{"compound": "NbSSe", "space_group": "R3m", "method": "PBE+D3(BJ)", "atomic volume [Å^3/atom]": 19.6}
{"compound": "C15 HfZn2", "system": "neutral missing Zn atom (VZn), 24-atom supercell, Hf-rich conditions", "method": "DFT-PBEsol", "energy of formation [eV]": 1.52}
{"compound": "MgSc2Ga2", "space_group": "P4/mbm", "system": "Al at the Mg position (AlMg), site fraction 1/6", "method": "DFT-PBEsol", "substitution energy [eV]": -0.36}
{"compound": "ordered CuGa0.5Al0.5O2", "space_group": "P-3m1", "method": "DFT-PBEsol", "ε_s": 10.0}
{"compound": "HfPtSe3Te", "space_group": "Pm", "system": "sheet, 2 layers", "method": "PBE+D3(BJ)", "cleavage energy [J/m²]": 0.51}
{"compound": "Si3GeSn2", "space_group": "Imm2", "system": "(100) surface, 8.2 Å film, hydrogen-capped", "method": "DFT (r2SCAN)", "computed energy band gap [eV]": 1.11}
{"compound": "Cd2AsPSe6", "system": "neutral antisite Se on the Cd sublattice (SeCd) (site 2 of 2) in a sheet, 30-atom host supercell", "method": "DFT-PBEsol", "remark": "doubtful", "ionisation energy [eV]": 5.56}
{"compound": "NbN(110) surface", "space_group": "I4_1md", "system": "d_slab = 7.1 Å", "method": "SCAN", "ionisation energy [eV]": 2.79}
{"compound": "tetragonal AgInSe2(110) surface", "system": "d_slab = 13.1 Å", "method": "PET-MAD-S 1.6+D3(BJ) (machine-learned potential)", "surface energy γ [J/m²]": 0.46}
{"compound": "cubic Laves phase MgZn2", "system": "Ag at the Zn position (AgZn), site fraction 1/16", "method": "r2SCAN+rVV10", "remark": "doubtful: the k-mesh, or the interpolation on it, may be too coarse", "N(E) within ~0.4 eV of E_F [states/eV per atom]": 0.264}
{"compound": "KBr", "space_group": "R-3m", "system": "Te at the Br position (TeBr), biaxial ε_∥ = -2.4% on (111), doping level 1/16", "method": "DFT-PBE", "net spin magnetisation per cell [μ_B]": 1}
{"compound": "ordered SnS1.75Se0.25", "space_group": "P1", "system": "neutral antisite Se on the Sn sublattice (SeSn) (site 3 of 4), 24-atom host supercell", "method": "r2SCAN+D3(BJ)", "average outward displacement of the defect's nearest neighbors [Å]": -0.018, "largest host-atom relaxation distance [Å]": 0.024}